DFT results

## amorphous InGaZnO4, O atom (bonded to 1 In and 3 Zn; 3.56 Å from the defect) at interstitial H (charge -1; as a hydroxyl; nearest metals Ga at 2.7 Å, In at 2.8 Å, In at 2.8 Å, Zn at 2.9 Å and In at 2.9 Å)
DFT (r2SCAN) results
remark: not checked against measurements; a learned potential made the glass; it may ionize in a larger cell; metals trap two of the electrons, and in HSE06 such forms are almost never as stable as charge +1; without the cell's charged background, about 0.2 eV higher per unit of positive charge; with the core hole its sign may differ
ΔE_B(O 1s, initial state) with respect to the pristine-film O average: -0.15 eV
initial-state ΔBE(O 1s) vs. the same atom without the defect: -0.18 eV